First-principles data

DFT (r2SCAN) run on (031̄) SrLa₈Zr₇N₁₆ surface (P1) finished: surface energy = 0.90 J/m2